Crystal	System	Theory	Remark	Result
a-In-Ga-Zn-O (In:Ga:Zn = 1:4:1) containing an H_i defect	174-atom model no. 4	r2SCAN + transition-state theory	a learned potential made the glass; the activation energy is too high, to judge by measurements	activation energy of the defect's diffusivity (charge +1, 100 to 400 °C) 1.52 eV; log10 of the diffusivity's Arrhenius prefactor in cm²/s (charge +1, 100 to 400 °C) -1.4
the reaction Si2H6* → SiH3SiH2* + H* on Si-terminated tetragonal MoSi2(112) precovered with 12.1 O per nm²	1.24 nm² cell	harmonic transition-state theory on RPBE//rev-vdW-DF2	the layer has a lower arrangement that the search missed; the surface itself rearranges; may include a further rebuilding of the surface	log10 of the reaction probability per collision from the gas (300 °C, if the layer doesn't block it) -14.6